formula & space group & case & theory & quadrupole coupling eQVzz/h of ³⁹K [MHz] & net spin on the atom (in its Voronoi cell) [electrons] \\
\hline
wurtzite GaN & No. 186 & K$_\text{Ga}$, charge -1, spin 1/2, about Cs symmetry, nucleus: K with 5 N at 2.33 to 3.12 Å, part of the defect, 2.33 Å from the atom with the most spin & DD-PBE0 on HSE06 geometries & 4.82 & 0.043 \\